Simulation summary

When the dissociation of adsorbed Si2H6 into 2 adsorbed SiH3 on Mo(110) with 1.7 preadsorbed (CH3)3CN per nm² (slab cell with a surface area of 1.75 nm²) is calculated with harmonic transition-state theory on optB88-vdW//rev-vdW-DF2 (remark: the same calculation in rev-vdW-DF2 missed its lab check on clean surfaces' barriers; an adsorbed state may be short-lived; the path may rise further; only an estimate, as no saddle converged; further bonds break past the saddle), the log10(k_rev/s⁻¹) at 300 °C, per site at unit coverages is -24.9.
When Al(CH3)3* → Al(CH3)2* + CH3* on the (110) face of RhAl, Al/Rh-terminated, with 7.9 CH3 nm⁻² preadsorbed (slab cell with a surface area of 1.01 nm²) is calculated with harmonic transition-state theory on RPBE//rev-vdW-DF2 (remark: the barrier may be too high, as the path starts above the reactants' lowest state), the log10(k_rev/s⁻¹) at 300 °C, per site at unit coverages is 9.7 and the log10 γ (reaction probability per gas-phase collision with the surface, no blocking by the layer, 300 °C) is -36.0.
We ran harmonic transition-state theory on r2SCAN+rVV10//rev-vdW-DF2 on the dissociation of adsorbed SiF2I2 into adsorbed SiF2I and I on the Si/Ti-terminated Ti5Si3(0001) surface (remark: the same calculation in rev-vdW-DF2 missed its lab check on barriers; run without spin, with rev-vdW-DF2's change with spin added; the program warned about an electronic state; it probably has a faster way to split) and found that its log10(k_rev/s⁻¹) at 300 °C, per site at unit coverages is -6.6 and its base-10 logarithm of the reactive sticking coefficient at 300 °C is 0.0.
We ran harmonic transition-state theory on rev-vdW-DF2 on H2* splitting into 2 H* on Ru(10-15) precovered with 1.8 dmpd per nm² (1.69 nm² cell, dmpd: 2,4-dimethylpentadienyl) (remark: this method missed its lab check on clean surfaces' barriers) and found that its log10(k_rev/s⁻¹) at 300 °C, per site at unit coverages is 6.9.
We ran harmonic transition-state theory on optB88-vdW//rev-vdW-DF2 on Pt(CH3)(CO)2* → Pt(CO)2* + CH3* on Pt(111) (remark: the same calculation in rev-vdW-DF2 missed its lab check on barriers; the barrier may be too low, as DFT didn't follow the whole path; an earlier saddle may be higher) and found that its log10(k_rev/s⁻¹) at 300 °C, per site at unit coverages is 6.1.
When the reaction Al(CH3)3* → Al(CH3)2* + CH3* on Al-terminated RuAl(100) precovered with 1.9 tmm per nm² (1.07 nm² cell, tmm: trimethylenemethane) is calculated with harmonic transition-state theory on optB88-vdW//rev-vdW-DF2 (remark: the same calculation in rev-vdW-DF2 missed its lab check on clean surfaces' barriers), the log10(k_rev/s⁻¹) at 300 °C, per site at unit coverages is 5.1.
When the reaction Si3H8* → SiH3SiH2* + SiH3* on Ni/Si-terminated NiSi(111) precovered with 1.9 dmap per nm² (1.54 nm² cell, dmap: 1-dimethylamino-2-propoxide) is calculated with harmonic transition-state theory on r2SCAN+rVV10//rev-vdW-DF2 (remark: the same calculation in rev-vdW-DF2 missed its lab check on clean surfaces' barriers; the layer has a lower arrangement that the search missed; getting through the layer probably has a higher barrier; only an estimate, as no saddle converged), the log10(k_rev/s⁻¹) at 300 °C, per site at unit coverages is -4.4 and the log10 γ (reaction probability per gas-phase collision with the surface, no blocking by the layer, 300 °C) is -4.9.
We ran harmonic transition-state theory on rev-vdW-DF2 on the transfer of SiCl from adsorbed cyclo[C(CH3)(SiCl)CHCHCHCH] to the Si-terminated (011) face of PtSi (axis order b < a < c) to leave an adsorbed MeCp ligand (remark: this method missed its lab check on barriers) and found that its log10(k_rev/s⁻¹) at 300 °C, per site at unit coverages is 7.9.
When the reaction AlH2(Cp)* → AlH(Cp)* + H* on Al/Ir-terminated IrAl(110) is calculated with harmonic transition-state theory on rev-vdW-DF2 (remark: this method missed its lab check on barriers; an adsorbate's ring lies on the surface, and has nearly left its metal; the saddle has no imaginary mode on a rigid slab), the log10(k_rev/s⁻¹) at 300 °C, per site at unit coverages is 10.7.
When the reaction Co(EtCp)2* → Co(cyclo[C(CHCH3)CHCHCHCH])(EtCp)* + H* on Co(0001) is calculated with harmonic transition-state theory on rev-vdW-DF2 (remark: this method missed its lab check on barriers; an adsorbate's ring lies on the surface, and has nearly left its metal), the log10(k_rev/s⁻¹) at 300 °C, per site at unit coverages is -1.6.
We ran harmonic transition-state theory on rev-vdW-DF2 on the reaction IrCp(CO)2* → Ir(cyclo[CCHCHCHCH])(CO)2* + H* on Ir(211) (remark: this method missed its lab check on barriers; an adsorbate's ring lies on the surface, and has nearly left its metal; it probably has a faster way to split) and found that its log10(k_rev/s⁻¹) at 300 °C, per site at unit coverages is 0.5.
We ran harmonic transition-state theory on r2SCAN+rVV10//rev-vdW-DF2 on the reaction Rh(CH2CHCHCH)(Cp)* → Rh(Cp)* + CH2CHCHCH* on Rh(100) (remark: the same calculation in rev-vdW-DF2 missed its lab check on barriers; the barrier may be too low, as DFT didn't follow the whole path) and found that its log10(k_rev/s⁻¹) at 300 °C, per site at unit coverages is 4.2.
We ran harmonic transition-state theory on rev-vdW-DF2 on the reaction Al(CH3CH(CH2)CH3)2(Cp)* → Al(CH3CH(CH2)CH3)(Cp)* + CH3CH(CH2)CH3* on Al-terminated NiAl(100) (remark: this method missed its lab check on barriers; an adsorbate's ring lies on the surface, and has nearly left its metal) and found that its log10(k_rev/s⁻¹) at 300 °C, per site at unit coverages is 1.2.
We ran harmonic transition-state theory on r2SCAN+rVV10//rev-vdW-DF2 on SiH2Cl2* dissociation to SiH2Cl* + Cl* on the (110) face of Si-terminated Mo3Si carrying 3.7 PF3 per nm² (slab cell with a surface area of 1.35 nm²) (remark: the same calculation in rev-vdW-DF2 missed its lab check on clean surfaces' barriers; the layer rearranges into a higher form than its reference, and a lower one may exist) and found that its log10(k_rev/s⁻¹) at 300 °C, per site at unit coverages is 6.2 and its log10 γ (reaction probability per gas-phase collision with the surface, no blocking by the layer, 300 °C) is -1.4.
When H transfer to the surface (SiH2Cl2* → SiHCl2* + H*) on the Si-terminated NbSi2(10-12) slab with a preadsorbed I layer of 5.2 atoms nm⁻² (slab cell with a surface area of 1.53 nm²) is calculated with harmonic transition-state theory on optB88-vdW//rev-vdW-DF2 (remark: the same calculation in rev-vdW-DF2 missed its lab check on clean surfaces' barriers; the layer rearranges into a higher form than its reference, and a lower one may exist; the barrier may be far too high, as the top wasn't joined to the reactant; no saddle, as the path falls straight to the products), the log10(k_rev/s⁻¹) at 300 °C, per site at unit coverages is 5.1.
We ran harmonic transition-state theory on RPBE//rev-vdW-DF2 on the reaction SiHCl3* → SiCl3* + H* on Si-terminated ZrSi2(021) (axes c < a < b) and found that its log10(k_rev/s⁻¹) at 300 °C, per site at unit coverages is 0.8 and its base-10 logarithm of the reactive sticking coefficient at 300 °C is -10.0.